Calculations on a vacuum-separated HfO2 (101) slab containing 5 cation planes and constructed from the tetragonal structure (space group P42/nmc) (Miller indices referred to a 3.6 × 3.6 × 5.2 Å cell, 1 NH3 adsorbed per 45 Å² surface cell on each side) with r²SCAN+rVV10 (remark: not checked against measurements; it may have no barrier to the lower form; sensitive to the arrangement of H; only metastable) yield an abs(E_vac(top face) − E_vac(bottom face)) of 0.00 eV and an ionization energy shift with respect to the bare film (referenced to the bulk band edge, average of both faces) of -1.39 eV.

With PBEsol on r²SCAN+rVV10 geometries, we obtain for a slab model of the monoclinic ZrO2 (111) surface (P21/c, free-standing, 5 cation layers) (after adsorption of 1 NH3 per 49 Å² on each of the two surfaces) (remark: not checked against measurements; sensitive to the arrangement of H) an abs(E_vac(top face) − E_vac(bottom face)) of 0.00 eV.